Formula, Theory, Result
In₀.₀₆₂₅Al₀.₅₆₂₅Ga₀.₃₇₅N–In₀.₁₂₅Al₀.₄₃₇₅Ga₀.₄₃₇₅N heterointerface (substrate: GaN(0001)), HSE06 + SOC, ΔEc (In₀.₁₂₅Al₀.₄₃₇₅Ga₀.₄₃₇₅N relative to In₀.₀₆₂₅Al₀.₅₆₂₅Ga₀.₃₇₅N) -0.334 eV; calculated bandgap of In₀.₀₆₂₅Al₀.₅₆₂₅Ga₀.₃₇₅N 3.946 eV; calculated bandgap of In₀.₁₂₅Al₀.₄₃₇₅Ga₀.₄₃₇₅N 3.548 eV
CuPd (110)/C (111) (diamond structure) interface, r2SCAN+rVV10, equilibrium interface separation deq 2.11 angstrom